First-principles data

With LAK on r²SCAN geometries, we obtain for bulk ZnO (P63mc) in which titanium occupies 6.25% of the zinc positions (impurity density 2.6×10²¹ cm⁻³) (periodic array of neutral dopants, at the undoped r2SCAN lattice, site symmetry m, no spin-orbit coupling) (remark: not checked against measurements; another form is close in energy, and other methods may prefer it) a mean energy of the second-lowest majority-spin Ti d level in the conduction band above the valence band edge of 3.61 eV, an onset of the second-lowest majority-spin Ti d-derived conduction-band level above the VBM of 3.39 eV, an upper band edge of the 2nd-lowest Ti d level (majority spin) in the CB above the VB edge of 4.25 eV, a filling fraction of the second-lowest Ti d level in the conduction band for the majority spin of 0.0 % and an on-site Ti contribution to the second-lowest majority-channel Ti d state in the conduction band of 74 %.
Calculations on gaseous ZrEtCl2 (name: dichloro(ethyl)zirconium) with binary-encounter-Bethe (BEB) theory on G0W0 levels//ωB97X-D3(BJ) (remark: not checked against measurements) yield an electron-impact total ionization cross section (TICS) at 8 eV of 0.172 Å², an electron-impact total ionization cross section (TICS) at 10 eV of 0.554 Å², an electron-impact total ionization cross section (TICS) at 12 eV of 1.19 Å², an electron-impact total ionization cross section (TICS) at 15 eV of 3.72 Å², an electron-impact total ionization cross section (TICS) at 20 eV of 8.01 Å² and an electron-impact total ionization cross section (TICS) at 30 eV of 13.5 Å².
With LAK on r²SCAN geometries, we obtain for an O atom (bonded to 3 Zn; 3.26 Å from the defect) at interstitial H (charge +1; as a hydroxyl; nearest metals Zn at 2.3 Å, Zn at 2.4 Å, Ga at 2.6 Å, Zn at 2.7 Å and Zn at 3.1 Å) in non-crystalline Ga-Zn oxide of metal composition Ga:Zn = 1:2 (remark: such values missed their lab check; a learned potential made the glass; includes a lasting rearrangement of the glass) a nuclear quadrupole coupling constant C_Q of ¹⁷O of 4.45 MHz.
With r2SCAN, we obtain for an O atom (bonded to 3 In; to 3 In and 1 Zn without the defect; 2.75 Å from the defect) at an O vacancy (charge 0; the missing O was bonded to 3 In; nearest metals In at 1.7 Å, In at 2.3 Å, In at 2.5 Å, In at 3.0 Å and In at 3.2 Å) in amorphous In-Zn oxide (In:Zn = 2:1) (remark: not checked against measurements; a learned potential made the glass; the structure isn't a minimum in HSE06; with the core hole its sign may differ) an O 1s XPS binding energy shift (initial-state approximation) referenced to the mean of all O sites in the defect-free film of -0.20 eV and a defect-induced initial-state shift in the O 1s binding energy of the same atom of 0.10 eV.
Calculations on the reaction Si-CH3 + CH3OH → Si-OCH3 + CH4 of one molecule with one Si-CH3 bond in amorphous carbon-doped silicon oxide (SiCOH) with a methyl/Si molar ratio of unity (represented by Si22C22O33H66) (at one 1.85 Å bond picked for a low product, with the attacked Si bonded to 3 O and 1 C, and the leaving C to 3 H and 1 Si at angles of 111°, 111° and 112° to the bond) with PBE0-D3(BJ) on r²SCAN+rVV10 geometries (remark: the glass is a bond-switching model) yield a calculated Eg (Γ point, unreacted cell without the molecule) of 7.66 eV, a calculated band gap Eg of the simulation cell (Γ point, pre-reactive complex) of 7.58 eV, a calculated HOMO–LUMO gap of the transition-state cell at Γ of 7.17 eV and a calculated band gap Eg of the simulation cell (Γ point, product) of 7.71 eV.
Calculations on Hf at the In position neighboring an O interstitial in bixbyite In2O3 (Ia-3, no. 206) (charge 0, spin 1/2, on the In site with 6 O at a mean 2.19 Å, about C1 symmetry, nucleus: In with 6 O at 2.13 to 2.27 Å, 3.11 Å from the atom with the most spin) with PBEsol on HSE06 geometries (remark: this charge is never the stable one) yield an e²Qq/h of ¹¹⁵In of 165 MHz and a local spin population from Voronoi analysis of -0.002 electrons.
With RPBE ΔSCF on r²SCAN+rVV10 geometries, we obtain for a W atom (in F4W; bonded to 4 F, and to N and 2 Ti of the surface) of the adsorbed product of the step WF5* → WF4* + F* (earlier: WF6 dissociates at its bond to F) on bare TiN(100) (coverage 0.86 per nm²) (remark: its lab check passed, but had no case like this; its calibration, in a metal, may not carry over; the product may have lower forms; less sure for a transition metal in a compound) a binding energy of the W 4f7/2 photoemission line (zero at the Fermi level, calibrated using one measured line) of 32.23 eV.
With LAK on r²SCAN geometries, we obtain for an O atom (bonded to 1 In, 1 Ga and 1 Zn; 2.78 Å from the defect) at an O vacancy with one H 3.4 Å away (charge -1; as H on metal; the missing O was bonded to 1 Ga and 3 Zn; the metals nearest to the vacant site are Zn at 1.5 Å, Ga at 1.6 Å, Zn at 2.8 Å, Zn at 3.3 Å and Zn at 3.4 Å) in a-InGaZnO (In:Ga:Zn = 1:1:2) (remark: such values missed their lab check; a learned potential made the glass; metals trap two of the electrons, and in HSE06 such forms are almost never as stable as charge +1) a nuclear quadrupole coupling constant C_Q of ¹⁷O of 4.13 MHz.
With r²SCAN ΔSCF on HSE06 geometries, we obtain for a Ge atom (bonded to 1 F at 1.73 Å, 2 O at 1.75 Å and 1 Ge at 2.43 Å; bonded to the added F; 0.9 Å into the amorphous GeO2 from the interface) at a Ge dangling bond (backed by two O and one Ge) with added F (charge 0; 1.7 Å into the amorphous GeO2 from the interface) in a stack of GeO2 on Ge(001) (model 2) (remark: atoms' shifts narrowly missed their lab check; one small model of the interface) a ΔEB(Ge 2p) relative to the same atom in the defect-free system of 0.39 eV.
Calculations on a-In-Si-O (In:Si = 14:1) containing an H_i defect (mean over samples) with HSE06 (remark: a learned potential made the glass; not checked against measurements; the RPA puts such levels lower in energy) yield an energy below the CB edge at which the formation energies of the most stable +1 site and the most stable -1 site cross (hydride only for charge -1) of -1.35 eV.
With r²SCAN+rVV10, we obtain for wurtzite Al0.75Sc0.25N:Si with 6.25% cation-site substitution and 2.08% of cation sites vacant for charge compensation ((0001) film at +1% biaxial strain, one quasi-random Al32Sc12Si3N48 cell, uniform polarization reversal through the layered hexagonal structure) (remark: not checked against measurements) a ferroelectric switching energy barrier of 225.9 meV per formula unit, a total energy change on polarization reversal with the dopant configuration frozen of -0.2 meV per formula unit and a spontaneous polarization Ps (half the switched charge along c) of 110.9 μC cm⁻².
With r²SCAN+rVV10 on rescaled PBEsol geometries, we obtain for the solute Mn on the (0001) surface of hexagonal Ru (P6_3/mmc, no. 194) (unreconstructed, with the B step (close-packed, with a triangular microfacet), on the vicinal (01-19) surface with terraces 10.5 Å wide on average, between A and B steps in turn, one Mn per 8.1 Å of step, with Mn in place of a top-layer Ru atom at the step's foot) (remark: relaxed with another moment than this method's; this functional magnetizes the slab) a magnetic moment on the Mn atom of 3.2 Bohr magnetons.
Calculations on an adlayer of MoO3 on Mo(321) (1.11 nm² cell) with RPBE//rev-vdW-DF2 (remark: not checked against measurements; lies above a mixture of thinner and denser layers in rev-vdW-DF2) yield an integral adsorption energy per adsorbate at 4.5 nm⁻² (negative if bound) of -5.08 eV.
Calculations on the etch step (*Si)2(*SiF)SiF + H2O(g) → (*Si)2SiF(OH) + *SiHF (H2O breaking the Si-Si dimer bond) on Si(100)-(2×1), with one F on each dimer atom (1.18 nm² cell) with r²SCAN+rVV10 yield a ZPE correction to E_ads (before reaction) of 0.08 eV.
Calculations on N-decorated O vacancy near the interface of amorphous Al2O3 on amorphous InGaZn4O7 (1.9 Å into the amorphous Al2O3 from interface 1) with HSE06 (remark: one site in one model) yield a net spin moment, q = +5 of 0.00 Bohr magnetons, a N–O bond length, the shortest bond of the N atom, in charge state +5 of 1.216 Å and an IAO charge of the N atom, charge state +5 of 0.40 e.
With LAK on r²SCAN geometries, we obtain for rutile GeO2 (P42/mnm) doped with Si on 2.08% of the Ge sites (7.5×10²⁰ cm⁻³) (periodic array of neutral dopants, at the undoped r2SCAN lattice, no spin-orbit coupling) (remark: not checked against measurements) a calculated undoped host band gap of 2.869 eV and a calculated doped-supercell band gap (filled to empty bands, sampled k-points) of 2.865 eV.
Calculations on Mg at the Al position in cubic ordered AlSb0.75As0.25 (P-43m, no. 215) (an ordered alloy) with DD-RSH-CAM yield a nearest-neighbor Mg-As distance (charge state 0) of 2.56 Å and a magnesium displacement from the lattice site in the 0 charge state of 0.14 Å.
With r2SCAN, we obtain for the oxygen vacancy (V_O) close to the interface of arsenic-terminated GaAs(001) with Al2O3 (4.0 Å into the amorphous Al2O3 from interface 1, the upper As-terminated (001) face of GaAs against Al2O3, at a site bonded to 3 Al, Fermi level at the VBM of GaAs, against O2 molecules) (remark: one site in one model; not converged with the cell's size; not checked against measurements) a formation energy, charge state +1 of 5.79 eV and a formation energy, charge state 0 of 5.34 eV.
Calculations on Ta solute atom in the Σ7 (321)/[-111] symmetric tilt GB in face-centred cubic Cu (one solute atom per 0.96 nm²) with PBEsol (remark: only its sign in r2SCAN was checked against measurements) yield a change in Griffith work of interfacial separation per solute atom (Rice-Wang, negative if embrittling), solute kept at the site where cleavage finds it of 1.14 eV.
Calculations on the reaction Mg-O + NH3 → Mg-NH2 + H-O of one molecule with one Mg-O bond in amorphous CaMgSi2O6 (at one 1.99 Å bond picked as typical, with the attacked Mg bonded to 5 O, and the leaving O to 1 Si, 1 Mg and 1 Ca at angles of 101° and 114° to the bond) with transition-state theory on r²SCAN+rVV10 (remark: not checked against measurements; a learned potential made the glass; other bonds change too; includes the molecule's move from another atom, where it may react more easily; the product is barely a minimum; no tunnelling or back reaction) yield a log10 of the pre-exponential factor in s⁻¹ at 25 °C, including the zero-point contribution of 14.1, a log10 of the pre-exponential factor in s⁻¹ at 400 °C, including the zero-point contribution of 13.1 and a log10 of the pre-exponential factor in s⁻¹ at 900 °C, including the zero-point contribution of 12.8.
Calculations on an O atom (bonded to 3 Ga at 1.88 to 1.91 Å) in non-crystalline In-Ga oxide of metal composition In:Ga = 1:5 (defect-free, quenched sample 8) with r²SCAN with semicore states (remark: such values missed their lab check; a learned potential made the glass) yield a nuclear quadrupole coupling constant C_Q of ¹⁷O of 5.75 MHz.
With DLPNO-CCSD(T)/CBS//B3LYP-D4 plus ωB97M-V/SMD solvation, we obtain for the aqueous reaction of water with the SiGe model cluster SiH2(GeH3)-OH that breaks the Si–O bond (3 further explicit waters, in pure water, associative path) (remark: this method missed its lab check; the change with temperature is unreliable) a per-bond log10 TST rate (rate in s⁻¹) in water alone at T = 80 °C of -4.4 and a per-bond log10 TST rate (rate in s⁻¹) in water alone at T = 160 °C of -2.8.
With HSE06, we obtain for substitutional Zn in cubic diamond (C) (charge 0, spin 1, about C2v symmetry, nucleus: Zn with 4 C at 1.78 to 1.84 Å, part of the defect, 1.84 Å from the atom with the most spin) (remark: the isotropic part lacks core polarization) a ⁶⁷Zn isotropic hyperfine interaction A_iso of -45.1 MHz and an axial hyperfine parameter b(⁶⁷Zn) (where A∥ = a + 2b) of -11.7 MHz.
Calculations on an O atom (in C5H7O2; bonded to C, and to 2 La of the surface) of reacted acetylacetone (enol) (split into C5H7O2 (on La) and H (on O)) on hexagonal La2O3(0001) hydroxylated to 10.0 OH groups/nm² (coverage 0.83 per nm²) with HSE06 ΔSCF on r²SCAN+rVV10 geometries (remark: not checked against measurements; one of several forms of this termination; the surface is metastable, as it has a lower form; other products may be lower; a little less sure, as it converged slowly) yield an O 1s binding energy minus that of O bonded to C in gaseous acetylacetone of -1.91 eV.
Calculations on the CH3CH(CH3)NC(CH3)N* → CH3CH(CH3)NCCH3* + N* step on a θ-CuAl2(101) slab with mixed Al/Cu termination with harmonic transition-state theory on optB88-vdW//rev-vdW-DF2 (remark: the same calculation in rev-vdW-DF2 missed its lab check on barriers; the surface itself rearranges) yield a log10(k1/s⁻¹), forward step, T = 200 °C of 1.7, a log10(k1/s⁻¹), forward step, T = 300 °C of 3.4 and a log10(k1/s⁻¹), forward step, T = 400 °C of 4.7.
With ωB97M-V//ωB97X-D3(BJ), we obtain for the gas-phase protolysis WH2Cp2 + HBr → WHCp2Br + H2 an Eckart tunnelling correction κ for the highest-energy TS at 100 °C of 1.3, an Eckart tunnelling correction κ for the highest-energy TS at 200 °C of 1.2, an Eckart tunnelling correction κ for the highest-energy TS at 300 °C of 1.1 and an Eckart tunnelling correction κ for the highest-energy TS at 400 °C of 1.1.
Calculations on the reaction SiCl4* → SiCl3* + Cl* on Si-terminated PtSi(011) (axes b < a < c) precovered with 5.7 Cl per nm² (1.58 nm² cell) with harmonic transition-state theory on optB88-vdW//rev-vdW-DF2 (remark: the same calculation in rev-vdW-DF2 missed its lab check on clean surfaces' barriers; the barrier may be too high, as the path starts above the reactants' lowest state; the saddle has no imaginary mode on a rigid slab; the layer rearranges into a higher form than its reference, and a lower one may exist; may be too fast, as any rise to the separated fragments isn't counted) yield a log10(reaction probability per collision from the gas) at 300 °C, site blocking by the layer ignored of -19.2.
With HSE06 ΔSCF on r²SCAN+rVV10 geometries, we obtain for a surface Al atom (bonded to 3 N, and to F of the adsorbate; 1.8 Å below the adsorbate-free surface's top heavy atom) beside intact adsorbed HF on F/AlN(0001) at θ = 0.75 F per surface Al (coverage 1.00 per nm²) (remark: its lab check passed, but had no case like this; the slab has an unscreened polarization field; partly dissociated, with a bond stretched by over 18%; the slab's own field lowers the top's lines by roughly 0.55 eV against the substrate's; its calibration, in a metal, may not carry over; a bond of the surface opens) an Al 2p3/2 binding energy (referenced to the vacuum level of the adsorbate-free surface, calibrated to one measured line) of 80.49 eV.
With r²SCAN+rVV10, we obtain for the etch step *ReF4 + *F → ReF5(g) (the Re is an adatom, and takes F from the terrace) on Re(0001) with 3.8 F per nm² on its terrace (1.05 nm² cell) (remark: not checked against measurements) a reaction barrier of 1.01 eV and a reverse activation barrier relative to the adsorbed products of 0.05 eV.
Calculations on the reaction Rh(EtCp)(cod)* → Rh(cyclo[C(CHCH3)CHCHCHCH])(cod)* + H* on Rh(211) precovered with 7.3 CO per nm² (1.78 nm² cell, cod: 1,5-cyclooctadiene) with rev-vdW-DF2 (remark: this method missed its lab check on clean surfaces' barriers; the barrier may be too high, as the path starts above the reactants' lowest state) yield an activation barrier relative to the adsorbed reactant of 1.21 eV, a transition-state energy relative to the gas-phase reactant of -0.85 eV and a ΔΔE_TS (covered − clean, each vs. gas phase) of 1.89 eV.
With G0W0@ωB97X-D3(BJ)//ωB97X-D3(BJ), we obtain for gaseous MnOF2 (name: difluorooxomanganese) (remark: not checked against measurements) an electron binding energy of occupied level 7, numbered downward from the highest with degenerate levels taken together of 14.9 eV, an electron binding energy of occupied level 8, numbered downward from the highest with degenerate levels taken together of 15.3 eV, an electron binding energy of occupied level 9, numbered downward from the highest with degenerate levels taken together of 16.0 eV, an electron binding energy of occupied level 10, numbered downward from the highest with degenerate levels taken together of 16.5 eV, an electron binding energy of occupied level 11, numbered downward from the highest with degenerate levels taken together of 16.5 eV and an electron binding energy of occupied level 12, numbered downward from the highest with degenerate levels taken together of 16.7 eV.
With HSE06 on r²SCAN geometries, we obtain for an H atom (of a hydroxyl; nearest O at 0.980 and 1.84 Å; its O has Zn at 2.01 Å (which has 4 O), Zn at 2.03 Å (3 O), Zn at 2.06 Å (4 O)) at interstitial H (charge -1; as a hydroxyl; nearest metals Zn at 2.4 Å, Zn at 2.5 Å, Zn at 2.5 Å, Zn at 2.6 Å and Ga at 2.8 Å) in amorphous Ga-Zn oxide (Ga:Zn = 1:5) (remark: such values missed their lab check, which had only other elements; a learned potential made the glass; metals trap two of the electrons, and in HSE06 such forms are almost never as stable as charge +1; includes a lasting rearrangement of the glass) a C_Q(²H) of 0.247 MHz and an EFG asymmetry parameter η of 0.00.